Calculated properties

Calculations on the Lomer dislocation in aluminium antimonide (space group F-43m) (Burgers vector 1/2⟨110⟩, line along ⟨110⟩, glide plane (001), core structure: 5/7 ring, dipole array with cores 22 Å apart) with DFT-r2SCAN (remark: not checked against measurements; the crystal between the cell's cores is strongly sheared) yield a shortest Al–Sb bond in the Al dislocation core of 2.59 Å, a maximum Al–Sb bond length at the Al core of 2.91 Å and a d(Al-Al) at the Al core of 2.57 Å.